Formula, Symmetry, Method, Result
C28H36S2, "P-1, #2", r2SCAN+rVV10, hole effective mass m_h* at 7° from [100] 2.3 m_0; m* of holes at 12° from the normal to (001) 13 m_0; hole effective mass perpendicular to the ac plane 48 m_0
CsK2CuO2, Pnnm, r2SCAN meta-GGA, "hole mass along the a-axis 9.0 m_0; hole effective mass along c 12 m_0; m*_h,b 18 m_0"
C9H12N2O, "P2_1, #4", r2SCAN+rVV10, "m*_h,b 2.6 m_0"
vacancy-ordered double perovskite Rb2TeI6, "P4/mnc, #128", r2SCAN+rVV10, m* of holes parallel to the (001) plane 0.62 m_0; hole effective mass along c 28 m_0
Cs2ThBrCl5, "I4mm, #107", r2SCAN+rVV10, m* of holes parallel to the (001) plane 3.0 m_0; hole effective mass along c 1.5 m_0
Cs2O2, "Immm, #71", r2SCAN+rVV10, "hole effective mass along c 1.3 m_0; m*_h,b 1.6 m_0; hole mass along the a-axis 2.9 m_0"
Sc2V4O9, "P2/c, #13", r2SCAN+U, hole effective mass at 2° from [10−1] 10 m_0; effective hole mass along a direction tilted 21° from the normal to the b–c plane 16 m_0
Ba2La4Ti5O18, "R3m, #160", r2SCAN meta-GGA, m* of holes parallel to the (001) plane 3.5 m_0; hole effective mass along c 3.5 m_0
SrAl2P2, "P6_3/mmc, #194", r2SCAN meta-GGA, m* of holes parallel to the (001) plane 0.59 m_0; hole effective mass along c 0.11 m_0
Cu2MnSnTe2S2, "C2, #5", r2SCAN meta-GGA, "hole effective mass m_h* at 10° from [100] 0.41 m_0; m*_h,b 0.93 m_0; m* of holes at 10° from the normal to (001) 4.1 m_0"
C5H6F6O2, P1, r2SCAN+rVV10, m* of holes at 12° from the normal to (001) 12 m_0; hole mass along the a-axis 43 m_0
Cs2Cu3F8, C2/m, r2SCAN meta-GGA, valence-band hole effective mass at an angle of 3° to c 40 m_0